{"compound": "SmRu2CP", "space_group": "Cmcm", "method": "DFT (r2SCAN)", "B0 [GPa]": 199}
{"compound": "BaSn2F6", "space_group": "C2/c", "method": "DFT (r2SCAN)", "B0 [GPa]": 29}
{"compound": "C10H7BrClNO", "space_group": "P-1", "method": "r²SCAN+rVV10", "B0 [GPa]": 12}
{"compound": "Ba3SrCa2Te6", "space_group": "C2/m", "method": "r²SCAN+rVV10", "B0 [GPa]": 36}
{"compound": "TiGaSi", "space_group": "Cmcm", "method": "DFT (r2SCAN)", "B0 [GPa]": 126}
{"compound": "GaGeSe", "space_group": "R-3m", "method": "r²SCAN+rVV10", "B0 [GPa]": 38}
{"compound": "PtAsTe", "space_group": "P213", "method": "DFT (r2SCAN)", "B0 [GPa]": 115}
{"compound": "La15MgIn4", "space_group": "P4/mmm", "method": "DFT (r2SCAN)", "B0 [GPa]": 35}
{"compound": "Ca2GeO4", "space_group": "P21/c", "method": "DFT (r2SCAN)", "B0 [GPa]": 101}
{"compound": "rhombohedral NaAsF6", "space_group": "R-3", "method": "DFT (r2SCAN)", "B0 [GPa]": 12}
{"compound": "Mg30FeAlO32", "space_group": "P4/mmm", "method": "r²SCAN+U", "B0 [GPa]": 167}
{"compound": "MnCoSi2", "space_group": "P21", "method": "DFT (r2SCAN)", "B0 [GPa]": 207}